Calculations on Sr6SbP2I3 (#12) with r2SCAN+rVV10 yield a calculated minimum direct band gap of 1.72 eV and a calculated Eg (with SOC) of 1.57 eV.

Calculations on TcSe3O4 (#6) with DFT-HSE06 yield a calculated minimum direct band gap of 0.65 eV, a calculated Eg (with SOC) of 0.52 eV and a calculated SOC-corrected minimum direct gap of 0.65 eV.

With DFT-HSE06, we obtain for Np3RbCs2O12 (#166) a calculated minimum direct band gap of 2.76 eV, a calculated Eg (with SOC) of 2.32 eV and a calculated SOC-corrected minimum direct gap of 2.32 eV.

With DFT-HSE06, we obtain for ZrPr3K3S8 (#166) (remark: 4f levels left out) a calculated minimum direct band gap of 2.70 eV.

With DFT-HSE06, we obtain for Ga2Ge2O7 (#14) a calculated minimum direct band gap of 4.55 eV and a calculated Eg (with SOC) of 4.55 eV.

Calculations on TmTbTl2S4 (#10) with DFT-HSE06 (remark: 4f levels left out) yield a calculated minimum direct band gap of 2.36 eV, a calculated Eg (with SOC) of 1.78 eV and a calculated SOC-corrected minimum direct gap of 2.31 eV.

With DFT-HSE06, we obtain for Ca2AlMoO5 (Cc) a calculated minimum direct band gap of 2.79 eV.

Calculations on FeP4O12 (Pnma) with DFT-HSE06 yield a calculated minimum direct band gap of 2.69 eV.

Calculations on Na2Ge2S5 (#63) with DFT-HSE06 yield a calculated minimum direct band gap of 3.80 eV and a calculated Eg (with SOC) of 3.75 eV.

With DFT-HSE06, we obtain for CeCaF6 (#225) a calculated minimum direct band gap of 5.54 eV, a calculated Eg (with SOC) of 5.39 eV and a calculated SOC-corrected minimum direct gap of 5.39 eV.

With DFT-HSE06, we obtain for CeRb2Br2Cl4 (#139) a calculated minimum direct band gap of 2.94 eV, a calculated Eg (with SOC) of 2.68 eV and a calculated SOC-corrected minimum direct gap of 2.73 eV.

With DFT-HSE06, we obtain for C13H9NO2 (P21) a calculated minimum direct band gap of 3.15 eV and a calculated Eg (with SOC) of 3.15 eV.

With DFT-HSE06, we obtain for Ag2Br4Cl (#12) a calculated minimum direct band gap of 0.56 eV, a calculated Eg (with SOC) of 0.36 eV and a calculated SOC-corrected minimum direct gap of 0.56 eV.

With DFT-HSE06, we obtain for C5H8ClN5O6 (#2) a calculated minimum direct band gap of 3.65 eV and a calculated Eg (with SOC) of 3.65 eV.

With DFT-HSE06, we obtain for AuPt2PdO6 (#65) a calculated minimum direct band gap of 1.06 eV.

Calculations on Ru2RaO6 (#162) with DFT-HSE06 yield a calculated minimum direct band gap of 2.26 eV.